{"formula": "CdV2O6", "sg": "C2/m", "case": "(010) surface, 7.2 Å film", "xc": "SCAN", "remark": "doubtful: it includes the strain energy of another functional's geometry", "specific surface energy [J/m²]": 0.63}
{"formula": "ordered HgS0.2Se0.4Te0.4(11-20) surface", "sg": "R3m", "case": "8.8 Å film", "xc": "GGA-PBEsol", "specific surface energy [J/m²]": 0.14}
{"formula": "C1 Hf4 N2(100) surface", "sg": "I-4m2", "case": "11.3 Å film", "xc": "GGA-PBEsol", "specific surface energy [J/m²]": 1.77}
{"formula": "ordered GeS0.5Te0.5(010) surface", "sg": "Cm", "case": "9.9 Å film", "xc": "GGA-PBEsol", "specific surface energy [J/m²]": 0.37}